First-principles data

r²SCAN gives BaLiB9O15 (space group R3c) an E_f of -2.7 eV per atom.
r²SCAN predicts that GaRuNbMg (space group F-43m) has a shortest Mg–Ga bond length of 2.71 angstrom, a shortest Mg–Nb bond length of 2.71 angstrom and a shortest Nb–Ru bond length of 2.71 angstrom.
HSE06 gives MnRbI2Br (space group I4cm) a size of the largest magnetic moment inside any manganese atomic sphere of 4.43 μB.
r²SCAN gives TiNb4Al (space group P21/m) a magnitude of the Al quadrupole coupling constant of 1.87 MHz and a position of the highest-frequency peak in the aluminum NQR spectrum of 0.540 MHz.
r²SCAN+rVV10 predicts that Ti2F13 (space group P-1) has an E_f of -2.3 eV per atom.
r²SCAN gives Y2AuGa (space group Amm2) a Fermi-level DOS projected onto Y 4d orbitals (per eV per Y atom) of 0.72, a Fermi-level DOS projected onto Au 5d orbitals (per eV per Au atom) of 0.064, a Fermi-level DOS projected onto Ga 4s orbitals (per eV per Ga atom) of 0.011 and a Fermi-level DOS projected onto Ga 4p orbitals (per eV per Ga atom) of 0.43.
r²SCAN predicts that Sn2CrZr6 (space group P-62m) has an E_f of -0.3 eV per atom.
r²SCAN gives SnTiScN (space group P63mc) an unscreened free-carrier plasma energy ħω_p of 4.63 eV, a minimum unscreened plasma energy over polarizations of 2.82 eV, a lowest volume plasmon energy Ep of 6.83 eV, a solar absorptance of an opaque sample of 45 %, a daylight transmittance of a 10 nm film of 26 % and a bandwidth of hyperbolic dispersion of 0.00 eV.
r²SCAN+rVV10 predicts that RbPu2Cl7 (space group Cmmm) has a magnetization M of 0.0 μ_B/atom.
HSE06 predicts that Bi2Pd4Sr3 (space group C2/m) has a calculated VBM–CBM gap of 0.0 eV.
r²SCAN+rVV10 predicts that RbSe2Br6 (space group C2/c) has a hull distance of 117 meV per atom, a cohesive energy of 2.16 eV per atom and a density of 3.55 g/cm³.
r²SCAN gives RuMnHf2 (space group P4/mmm) a lightness in the CIE L*a*b* color space of 77, a colour parameter a* of 1, a CIE b* of 2 and a chroma C* of 2.
r²SCAN predicts that TmFe6Ge6 (space group Immm) has a cell volume per atom of 14 A^3/atom.
r²SCAN+rVV10 gives BaAuScSe3 (space group P21/m) a shortest Au–Se bond length of 2.60 angstrom, a shortest Sc–Se bond length of 2.70 angstrom and a shortest Ba–Se bond length of 3.22 angstrom.
r²SCAN predicts that Fe4Sc3P4 (space group Immm) has a rigidity modulus of 71.5 GPa, an E-modulus of 176 GPa, a Poisson ratio (ν) of 0.23, a density of 5.21 g/cm³, a bulk modulus under hydrostatic loading of 97.2 GPa and a universal elastic anisotropy (AU) of 1.9.
r²SCAN+rVV10 shifted to the HSE06 gap predicts that K3PS3 (space group P213) has a direct-transition absorption onset at α = 10 × 10⁴ cm⁻¹ of 3.68 eV, an optical absorption coefficient for vertical transitions at a wavelength of 589 nm of 0.00 per μm and an ideal solar cell efficiency η (thickness L = 0.5 μm, direct absorption) of 0.6 %.